First-principles data

Crystal, Space group, System, Method, Result
HgC4N2H4Br2, C2/m, "neutral N vacancy, 26-atom cell", r2SCAN+D3(BJ), mean outward shift of the defect site's first shell of neighbours -0.444 Å; largest shift of a host atom 0.797 Å
Cd5Hg2Se7, P1, "neutral Cd vacancy defect (site 2 of 5), periodic cell with 28 atoms", DFT-r2SCAN, mean outward shift of the defect site's first shell of neighbours -0.188 Å; largest shift of a host atom 0.242 Å
InAl3P2Sb2(11-20), P3m1, 10.4 Å thin film, HISS+SOC, calculated band gap 1.72 eV
MgSc5CuNi5, Cm, -, DFT-HSE06, energy of formation -0.42 eV per atom